First-principles data

| Formula | Case | Theory | Remark | Result |
|---|---|---|---|---|
| amorphous indium gallium zinc oxide with an atomic ratio of In:Ga:Zn = 2:3:1 | Ga atom (bonded to 4 O; 2.86 Å from the defect) at interstitial H (charge -1; as a hydroxyl; nearest metals Ga at 2.3 Å, Zn at 2.5 Å, Zn at 2.8 Å, Ga at 2.9 Å and In at 2.9 Å) | LAK on r²SCAN geometries | such values missed their lab check; a learned potential made the glass; it may ionize in a larger cell; metals trap two of the electrons, and in HSE06 such forms are almost never as stable as charge +1 | ⁷¹Ga quadrupole coupling constant (C_Q) -13.7 MHz |
| amorphous-phase Ga<sub>2</sub>O<sub>3</sub> | Ga atom (with a share of the trapped electrons; neighbours O at 1.80, 1.83, 1.85 and 1.88 Å; nearest metal Ga at 2.90 Å; 2.29 Å from the defect) at an O vacancy (charge 0; the missing O was bonded to 4 Ga; nearest metals Ga at 2.0 Å, Ga at 2.1 Å, Ga at 2.3 Å, Ga at 2.3 Å and Ga at 3.1 Å) | DFT (r2SCAN) | such values missed their lab check; a learned potential made the glass | ⁷¹Ga quadrupole coupling constant (C_Q) 14.4 MHz; electric field gradient asymmetry parameter 0.76 |
| amorphous indium gallium zinc oxide with an atomic ratio of In:Ga:Zn = 1:1:4 | Ga atom (with a share of the trapped electrons; neighbours O at 1.91, 1.91 and 1.93 Å; nearest metal Zn at 2.56 Å; 1.54 Å from the defect) at an O vacancy (charge 0; the missing O was bonded to 1 Ga and 2 Zn; nearest metals Ga at 1.5 Å, Zn at 1.7 Å, Zn at 2.2 Å, Zn at 3.1 Å and Zn at 3.2 Å) | LAK on r²SCAN geometries | such values missed their lab check; a learned potential made the glass | ⁷¹Ga quadrupole coupling constant (C_Q) -19.2 MHz; electric field gradient asymmetry parameter 0.44 |
| amorphous indium gallium zinc oxide with an atomic ratio of In:Ga:Zn = 1:4:1 | Ga atom (bonded to 4 O at 1.81 to 1.90 Å) (the highest in coupling of 3 such), sample 6, generated by quenching, no defect introduced | DFT (r2SCAN) | such values missed their lab check; a learned potential made the glass | ⁷¹Ga quadrupole coupling constant (C_Q) 15.2 MHz; electric field gradient asymmetry parameter 0.07 |
| amorphous Ga-Zn-O with Ga:Zn = 5:1 | Ga atom (bonded to 5 O; 3.86 Å from the defect) at interstitial H (charge -1; as H on metal; nearest metals Ga at 1.6 Å, Ga at 2.3 Å, Ga at 2.6 Å, Ga at 3.0 Å and Ga at 3.2 Å) | DFT (r2SCAN) | such values missed their lab check; a learned potential made the glass; usually not the lowest form at this charge; the sign means little, as η is near 1 | ⁷¹Ga quadrupole coupling constant (C_Q) -8.1 MHz; electric field gradient asymmetry parameter 0.93 |
| amorphous In-Ga-O with In:Ga = 1:5 | Ga atom (bonded to 5 O; 3.65 Å from the defect) at an O vacancy holding one H (charge +1; as H on metal; the missing O was bonded to 3 Ga; nearest metals Ga at 1.5 Å, Ga at 1.9 Å, Ga at 3.4 Å, Ga at 3.6 Å and Ga at 3.6 Å) | HSE06 on r²SCAN geometries | such values missed their lab check; a learned potential made the glass; includes a lasting rearrangement of the glass | ⁷¹Ga quadrupole coupling constant (C_Q) 18.0 MHz |
| amorphous indium gallium zinc oxide with an atomic ratio of In:Ga:Zn = 1:3:2 | Ga atom (bonded to 4 O at 1.84 to 1.87 Å), sample 6, generated by quenching, no defect introduced | DFT (r2SCAN) | such values missed their lab check; a learned potential made the glass | ⁷¹Ga quadrupole coupling constant (C_Q) 19.0 MHz; electric field gradient asymmetry parameter 0.29 |
| amorphous indium gallium zinc oxide with an atomic ratio of In:Ga:Zn = 3:2:1 | Ga atom (bonded to 4 O; 3.36 Å from the defect) at an O vacancy with one H 2.8 Å away (charge -1; as H on metal; the missing O was bonded to 4 In; the metals nearest to the vacant site are In at 1.7 Å, In at 2.0 Å, In at 2.2 Å, In at 2.4 Å and Ga at 3.4 Å) | LAK on r²SCAN geometries | such values missed their lab check; a learned potential made the glass; it may ionize in a larger cell; metals trap two of the electrons, and in HSE06 such forms are almost never as stable as charge +1 | ⁷¹Ga quadrupole coupling constant (C_Q) 15.1 MHz |